First-principles data

According to GGA-PBEsol, RbYOTe (Pmm2) (-2.25% biaxial strain in the (001) plane) has a distance from Y to its farthest first-shell neighbor of 2.127 Å and an out-of-plane strain ε⊥ for the (001) orientation of 3.445 %.

According to GGA-PBE, YNbO4 (yttrium orthoniobate) (Cmmm, #65) has a distance from Y to its farthest first-shell neighbor of 2.312 Å.

According to GGA-PBE, Y2RhZn (P4/mmm, #123) (+3% biaxial strain parallel to (001)) (remark: doubtful) has a distance from Y to its farthest first-shell neighbor of 3.611 Å.

According to GGA-PBEsol, LuYIn4Ga2 (Pmm2, #25) has a distance from Y to its farthest first-shell neighbor of 3.184 Å.